Simulation summary

Formula & Symmetry & System & Functional & Result & measured \\
\hline
Sc2AlBiO6 & R3 & - & HSEsol & theoretical band gap 3.90 eV & - \\
TiSi$_{2}$O$_{6}$ & C2 & - & GGA-PBEsol & volume 14.8 Å³/atom & - \\
AgLi$_{7}$O$_{4}$ & P$\bar{4}$3m & lattice fixed to that of NaLi$_{7}$O$_{4}$ & GGA-PBE & mean electron mass 0.57 m_e & - \\
Pt$_{3}$Ti$_{3}$GeSi$_{2}$ & P$\bar{6}$2m & - & GGA-PBE & volume 15.5 Å³/atom & - \\
SnFeCu$_{2}$S$_{4}$ & I$\bar{4}$2m & - & WC & net moment 0.49 μB/atom & - \\
cubic GeS & Fm$\bar{3}$m & at 7.5 GPa & r²SCAN & lattice constant a 5.226 Å; density 4.872 g/cm³; mean distance to the nearest neighbour 2.613 Å; shortest distance from S to its first shell of neighbours 2.613 Å; longest distance from S to its first shell of neighbours 2.613 Å; change in volume -8.784 % & GeS (amorphous) at ambient pressure: density 3.31 g/cm³ (freshly precipitated powder) \\
NiAl$_{2}$ & Fm$\bar{3}$m & - & EAM (force field) & volume 17.0 Å³/atom & - \\
CrPS4 & - & sheet, +1% biaxial strain in its plane & PET-OMat-S (machine-learned potential) & energy relative to the unstrained cell 1.346 meV/atom; mean in-plane stress, positive in tension 0.637 N/m & - \\